Calculated properties

RaAg (space group Cmcm) | r2SCAN | K_0 20 GPa
LuScPdB3C3Bi (space group R3) | r2SCAN | K_0 112 GPa
Sr7Al6HfO18 (space group R-3) | r2SCAN | K_0 90 GPa
LaNpO4 (space group P4/mmm) | r²SCAN+U | K_0 190 GPa